First-principles data

Task: estimate the r²SCAN result for LiMg2NTe (space group P4/mmm).
Answer: net magnetic moment 0.0 μB/atom